DFT results

| formula | case | functional | remark | result |
|---|---|---|---|---|
| the reaction Ti(CH3CH(CH3)O)2* → Ti(CH3CH(CH3)O)* + CH3CH(CH3)O* on Al-terminated Al3Ti(110) | - | optB88-vdW//rev-vdW-DF2 | the same calculation in rev-vdW-DF2 missed its lab check; the program warned about an electronic state | reaction barrier measured from the adsorbed reactant 1.14 eV |
| the reaction CF3* → CF2* + F* on Mo(110) | - | r2SCAN+rVV10//rev-vdW-DF2 | the same calculation in rev-vdW-DF2 missed its lab check; further bonds break past the saddle | reaction barrier measured from the adsorbed reactant 0.14 eV |
| elementary step CH₃* → CH₂* + H* over Ir(111) in the presence of 7.8 preadsorbed CH₃ species per nm² | 1.03 nm² surface supercell | RPBE//rev-vdW-DF2 | - | reaction barrier measured from the adsorbed reactant 0.38 eV; ΔEa,app (covered − clean), with gas-phase reference states 1.46 eV |
| reaction Ru(cymene)(chd)* → Ru(cyclo[C(CH(CH3)2)CHCHC(CH2)CHCH])(chd)* + H* on Ru(0001) precovered with 0.6 cymene per nm² | 1.59 nm² cell, chd: 1,3-cyclohexadiene, cymene: p-cymene | optB88-vdW//rev-vdW-DF2 | the same calculation in rev-vdW-DF2 missed its lab check on clean surfaces' barriers | reaction barrier measured from the adsorbed reactant 0.49 eV; ΔEa,app (covered − clean), with gas-phase reference states 0.31 eV |
| loss of one F atom from adsorbed SiHF to the Ni/Si-terminated NiSi(111) surface, leaving SiH* and F* | - | optB88-vdW//rev-vdW-DF2 | the same calculation in rev-vdW-DF2 missed its lab check; the surface itself rearranges | reaction barrier measured from the adsorbed reactant 0.43 eV |
| CH₂C(O)CHC(C)O(ads) → CHC(O)CHC(C)O(ads) + H(ads) on the Rh(211) surface | - | rev-vdW-DF2 | this method missed its lab check | reaction barrier measured from the adsorbed reactant 0.86 eV |
| elementary step MoNF₃* → MoF₃* + N* over Mo/N-terminated β-Mo₂N(001) | - | r2SCAN+rVV10//rev-vdW-DF2 | the same calculation in rev-vdW-DF2 missed its lab check | reaction barrier measured from the adsorbed reactant 2.11 eV |
| the reaction HF* → F* + H* on Si-terminated CoSi2(111) | - | RPBE//rev-vdW-DF2 | - | reaction barrier measured from the adsorbed reactant 0.48 eV; transition-state energy referenced to the vapor-phase reactant 0.38 eV |
| reaction TaCp(CO)3* → Ta(CO)3* + (Cp)* on Al-terminated Al3Ta(110) | - | optB88-vdW//rev-vdW-DF2 | the same calculation in rev-vdW-DF2 missed its lab check; the path may rise further; only an estimate, as no saddle converged | reaction barrier measured from the adsorbed reactant 1.58 eV |
| loss of one H atom from adsorbed CH₃N to the Al/Ir-terminated IrAl(110) surface, leaving CH₂N* and H* | - | rev-vdW-DF2 | this method missed its lab check | reaction barrier measured from the adsorbed reactant 0.82 eV |
| CH₃CCH* → CH₃C* + CH* on Al/Ni-terminated NiAl(110) | - | r2SCAN+rVV10//rev-vdW-DF2 | the same calculation in rev-vdW-DF2 missed its lab check | reaction barrier measured from the adsorbed reactant 1.68 eV; transition-state energy referenced to the vapor-phase reactant -0.61 eV |
| the reaction Si(CH3)(N(C(CH3)(NCH3))(CH3))* → Me-amd* + SiCH3* on Cu(111) | Me-amd: N,N'-dimethylacetamidinate | optB88-vdW//rev-vdW-DF2 | the same calculation in rev-vdW-DF2 missed its lab check | reaction barrier measured from the adsorbed reactant 0.48 eV |
| the reaction BH2N(C(CH3)(NCH3))(CH3)* → BHN(C(CH3)(NCH3))(CH3)* + H* on Ni(111) | - | rev-vdW-DF2 | this method missed its lab check | reaction barrier measured from the adsorbed reactant 0.21 eV; transition-state energy referenced to the vapor-phase reactant -2.12 eV |
| AlH₂(N(CH₃)₂)* → AlH₂* + N(CH₃)₂* on the Al-terminated RuAl(100) surface | - | r2SCAN+rVV10//rev-vdW-DF2 | the same calculation in rev-vdW-DF2 missed its lab check | reaction barrier measured from the adsorbed reactant 1.40 eV; transition-state energy referenced to the vapor-phase reactant -1.56 eV |
| decomposition of *CCHCHC to *CHCHC and *C over γ-TiAl(110) with Al termination | - | optB88-vdW//rev-vdW-DF2 | the same calculation in rev-vdW-DF2 missed its lab check | reaction barrier measured from the adsorbed reactant 1.46 eV |
| elementary step H₂* → 2 H* on Al₃Sc(111) with mixed Al/Sc termination | - | optB88-vdW//rev-vdW-DF2 | the same calculation in rev-vdW-DF2 missed its lab check; DFT didn't follow the whole path | reaction barrier measured from the adsorbed reactant 0.50 eV; transition-state energy referenced to the vapor-phase reactant 0.23 eV |
| SiH* → H* + Si* on W(110) | - | rev-vdW-DF2 | this method missed its lab check; the saddle is mainly another motion than the bond's breaking | reaction barrier measured from the adsorbed reactant 0.31 eV |
| Cl loss from SiClOCH(CH₃)₂* to give SiOCH(CH₃)₂* and Cl* on Si-terminated C49-TiSi₂(021) (a axis shortest, b axis longest) | - | optB88-vdW//rev-vdW-DF2 | the same calculation in rev-vdW-DF2 missed its lab check; the surface itself rearranges; the barrier may be too low, as DFT didn't follow the whole path | reaction barrier measured from the adsorbed reactant 0.28 eV |
| reaction NbH3Cp2* → NbH2Cp2* + H* on Si-terminated NbSi2(10-12) | - | r2SCAN+rVV10//rev-vdW-DF2 | the same calculation in rev-vdW-DF2 missed its lab check; the surface itself rearranges | reaction barrier measured from the adsorbed reactant 0.25 eV; transition-state energy referenced to the vapor-phase reactant -1.39 eV |